Calculated properties

compound & system & functional & remark & energy of the pre-reaction complex relative to the gas-phase molecule and the bare glass [eV] \\
\hline
hydrogenated a-Si containing 10 atomic percent hydrogen (represented by H₁₂Si₁₀₈) & reaction Si-Si + H2O → Si-OH + H-Si of one molecule with one Si-Si bond, attack on Si bonded to 4 Si at one representative 2.35 Å bond, displacing Si bonded to 4 Si at 98°, 100° and 102° to the breaking bond & r²SCAN+rVV10 & not checked against measurements; a learned potential made the glass; some cells of the glass have a lower form & 1.10 \\
glassy Ga₂O₃ & reaction Ga-O + H2O → Ga-OH + H-O of one molecule with one Ga-O bond, one typical bond, r = 1.84 Å, θ(Ga–O–Ga) = 99°/129° to it, nearest neighbors of attacked Ga: 5 O, of leaving O: 3 Ga & r²SCAN on r²SCAN+rVV10 geometries & not checked against measurements; a learned potential made the glass; other bonds change too; the search is unsure in glasses with a metal & -0.58 \\
glassy Hf₂Si₂O₅N₂ & reaction Hf-N + H2O → Hf-OH + H-N of one molecule with one Hf-N bond, at one 2.17 Å bond picked as typical, with the attacked Hf bonded to 3 N and 5 O, and the leaving N to 1 Si and 3 Hf at angles of 90°, 109° and 125° to the bond & PBE0-D3(BJ) on r²SCAN+rVV10 geometries & not checked against measurements; a learned potential made the glass; other bonds change too; the search is unsure in glasses with a metal & -0.26 \\
a-SiO₂ (1 OH per 6 Si, Si₃₆O₇₅H₆ supercell) & reaction Si-O + NH3 → Si-NH2 + H-O of one molecule with one Si-O bond, for cleavage of one 1.63 Å bond selected for a low transition-state energy, where the attacked Si has 4 O neighbors and the departing O has 2 Si neighbors, with an Si–O–Si angle of 138° & r²SCAN on r²SCAN+rVV10 geometries & not checked against measurements; the glass is a bond-switching model & -0.33 \\
borosilicate glass with four B to 15 Si (modelled as Si30B8O72) & reaction Si-O + H2O → Si-OH + H-O of one molecule with one Si-O bond, at one 1.62 Å bond picked for a low transition state, with the attacked Si bonded to 4 O, and the leaving O to 2 Si at an angle of 149° to the bond & PBE0-D3(BJ) on r²SCAN+rVV10 geometries & not checked against measurements; the glass is a bond-switching model & -0.09 \\
glassy Ta₂O₅ & reaction Ta-O + H2O → Ta-OH + H-O of one molecule with one Ta-O bond, for cleavage of one 1.85 Å bond selected for a low transition-state energy, where the attacked Ta has 5 O neighbors and the departing O has 2 Ta neighbors, with an Ta–O–Ta angle of 134° & PBE0-D3(BJ) on r²SCAN+rVV10 geometries & not checked against measurements; a learned potential made the glass; other bonds change too; the search is unsure in glasses with a metal & -0.87 \\
amorphous hydrogenated silicon carbide (a-SiC:H) containing 42 at.% hydrogen (Si₄₀C₄₄H₆₀ model) & reaction Si-Si + HCl → Si-Cl + H-Si of one molecule with one Si-Si bond, at one 2.49 Å bond picked for a low product, with the attacked Si bonded to 1 H, 2 C and 1 Si, and the leaving Si to 3 C and 1 Si at angles of 98°, 107° and 135° to the bond & rev-vdW-DF2 on r²SCAN+rVV10 geometries & not checked against measurements; the glass is a bond-switching model & 0.37 \\
porous organosilica glass (SiCOH) with Me/Si = 2/3 (simulation cell: Si₂₇C₁₈O₄₅H₅₄) & reaction Si-O + HCl → Si-Cl + H-O of one molecule with one Si-O bond, scissile bond of 1.64 Å chosen to give a low-energy transition structure, attacked Si center bearing 3 O and 1 C, departing O 2-fold coordinated by Si with a bond angle of 133° & rev-vdW-DF2 on r²SCAN+rVV10 geometries & not checked against measurements; the glass is a bond-switching model & -0.40 \\
FSG (SiOF) with 7 at.% F (modeled as Si₃₆F₈O₆₈) & reaction Si-O + HF → Si-F + H-O of one molecule with one Si-O bond, attack on Si bonded to 4 O, cleaving one typical 1.62 Å bond to O that bridges 2 Si at 150° & r²SCAN on r²SCAN+rVV10 geometries & not checked against measurements; the glass is a bond-switching model & -0.22 \\
organosilicate glass (SiCOH) with 25% of its bridges as Si-CH₂-Si (Si₃₂C₁₆O₄₈H₃₂ model) & reaction Si-C + HCl → Si-Cl + H-C of one molecule with one Si-C bond, attack on Si bonded to 2 O and 2 C, cleaving one typical 1.86 Å bond to C that carries 2 H and 2 Si, at 107°, 110° and 115° to that bond & r²SCAN on r²SCAN+rVV10 geometries & not checked against measurements; the glass is a bond-switching model & 0.31 \\
glassy Al₃O₃N & reaction Al-O + H2O → Al-OH + H-O of one molecule with one Al-O bond, O bound to 3 Al is displaced from Al with 3 O and 1 N ligands, at a single representative 1.72 Å bond forming Al–O–Al angles of 109° and 144° & rev-vdW-DF2 on r²SCAN+rVV10 geometries & not checked against measurements; a learned potential made the glass; other bonds change too; the search is unsure in glasses with a metal; includes a lasting rearrangement of the glass & 1.35 \\
hydrogenated amorphous silicon carbonitride (SiCN:H) with 39% H (modelled as Si36N22C28H54) & reaction Si-H + H2S → Si-SH + H2 of one molecule with one Si-H bond, at one 1.49 Å bond picked as typical, with the attacked Si bonded to H at 1.49, N at 1.74, N at 1.75 and C at 1.88 Å, and the leaving H to 1 Si & PBE0-D3(BJ) on r²SCAN+rVV10 geometries & not checked against measurements; the glass is a bond-switching model & -0.32 \\
Si₂₈B₆P₄O₇₅ model of BPSG with three B and two P for every 14 Si & reaction P-O + H2O → P-OH + H-O of one molecule with one P-O bond, for cleavage of one typical 1.56 Å bond between the P under attack (bound to 4 O) and the departing O (bound to 1 P and 1 Si, bond angle 151°) & PBE0-D3(BJ) on r²SCAN+rVV10 geometries & not checked against measurements; the glass is a bond-switching model; other bonds change too & -0.92 \\
amorphous silicon oxycarbide with 9% C and no H (modelled as Si42C10O64) & reaction Si-O + NH3 → Si-NH2 + H-O of one molecule with one Si-O bond, at one 1.61 Å bond picked as typical, with the attacked Si bonded to 4 O, and the leaving O to 2 Si at an angle of 122° to the bond & r²SCAN+rVV10 & not checked against measurements; the glass is a bond-switching model & -0.42 \\
amorphous SiBCN with 8 at.% H (Si₂₈B₂₄N₅₄C₈H₁₀ model) & reaction Si-C + H2 → Si-H + H-C of one molecule with one Si-C bond, attack on Si bonded to 2 N and 2 C, cleaving one typical 1.9 Å bond to C that carries 2 B and 2 Si, at 95°, 115° and 130° to that bond & r²SCAN on r²SCAN+rVV10 geometries & not checked against measurements; the glass is a bond-switching model; this glass's gap and easiest reactions may be those of defects & 2.21 \\
amorphous SiOCN with 11 at.% H (Si₄₀O₄₀N₁₈C₁₀H₁₄ model) & reaction Si-C + H2O → Si-OH + H-C of one molecule with one Si-C bond, one typical site, d(Si–C) = 1.86 Å, ∠Si–C–X = 109°, 110° and 112° to this bond, attacked Si coordination 2 O + 1 N + 1 C, leaving C coordination 2 H + 2 Si & r²SCAN on r²SCAN+rVV10 geometries & not checked against measurements; the glass is a bond-switching model & -0.59 \\
Si₃₂P₄O₇₄ model of phosphosilicate glass with one phosphorus atom per eight silicon atoms & reaction Si-O + HF → Si-F + H-O of one molecule with one Si-O bond, for cleavage of one 1.63 Å bond selected for a low transition-state energy, where the attacked Si has 4 O neighbors and the departing O has 2 Si neighbors, with an Si–O–Si angle of 127° & rev-vdW-DF2 on r²SCAN+rVV10 geometries & not checked against measurements; the glass is a bond-switching model & -0.40 \\
glassy Si₃N₄ & reaction Si-N + H2 → Si-H + H-N of one molecule with one Si-N bond, one typical bond, r = 1.75 Å, θ(Si–N–Si) = 113°/123° to it, nearest neighbors of attacked Si: 4 N, of leaving N: 3 Si & r²SCAN on r²SCAN+rVV10 geometries & not checked against measurements; a learned potential made the glass & 1.07 \\
glassy HfAl₂O₅ & reaction Al-O + H2O → Al-OH + H-O of one molecule with one Al-O bond, attack at Al with 4 O nearest neighbors, breaking a typical 1.75 Å bond to O, which has 1 Al and 2 Hf neighbors and bond angles of 96° and 126° with that bond & r²SCAN+rVV10 & not checked against measurements; a learned potential made the glass; other bonds change too; the search is unsure in glasses with a metal; includes a lasting rearrangement of the glass & 0.50 \\
glassy In₂O₃ & reaction In-O + H2O → In-OH + H-O of one molecule with one In-O bond, attack on the In of one InO5 unit, at a 2.07 Å bond selected for a low-lying TS and product, leaving O shared by 3 In at 90° and 143° to that bond & r²SCAN+rVV10 & not checked against measurements; a learned potential made the glass; other bonds change too; the search is unsure in glasses with a metal & 0.13 \\
low-k organosilicate glass (SiCOH) with a 1:1 CH3:Si ratio (Si₂₂C₂₂O₃₃H₆₆ supercell) & reaction Si-O + HBr → Si-Br + H-O of one molecule with one Si-O bond, a single typical 1.63 Å bond between the attacked Si (bound to 3 O, 1 C) and the leaving O (bound to 2 Si, bond angle 130°) & r²SCAN on r²SCAN+rVV10 geometries & not checked against measurements; the glass is a bond-switching model & -0.04 \\
hydrogenated amorphous silicon carbonitride (SiCN:H) with 21% H (modelled as Si46N32C26H28) & reaction Si-C + NH3 → Si-NH2 + H-C of one molecule with one Si-C bond, at one 1.96 Å bond picked for a low transition state, with the attacked Si bonded to 1 H and 3 C, and the leaving C to 4 Si at angles of 87°, 99° and 117° to the bond & r²SCAN on r²SCAN+rVV10 geometries & not checked against measurements; the glass is a bond-switching model; this glass's gap and easiest reactions may be those of defects & -0.07 \\
amorphous hydrogenated silicon-rich nitride (SiN:H) with 13 atomic percent hydrogen (simulation cell Si₅₂N₅₆H₁₆) & reaction Si-Si + HF → Si-F + H-Si of one molecule with one Si-Si bond, at one 2.56 Å bond picked for a low transition state, with the attacked Si bonded to 1 H, 2 N and 1 Si, and the leaving Si to 1 N and 3 Si at angles of 89°, 118° and 126° to the bond & rev-vdW-DF2 on r²SCAN+rVV10 geometries & not checked against measurements; the glass is a bond-switching model & -0.68 \\
OSG network (SiCOH) of composition Si₃₀C₁₀O₅₅H₃₀ with a third as many CH3 groups as silicon atoms & reaction Si-CH3 + HF → Si-F + CH4 of one molecule with one Si-CH3 bond, scissile bond of 1.83 Å chosen to give a low-energy product, attacked Si center bearing 3 O and 1 C, departing C bearing 3 H and 1 Si, angled 110°, 111° and 112° from that bond & PBE0-D3(BJ) on r²SCAN+rVV10 geometries & not checked against measurements; the glass is a bond-switching model & 0.02 \\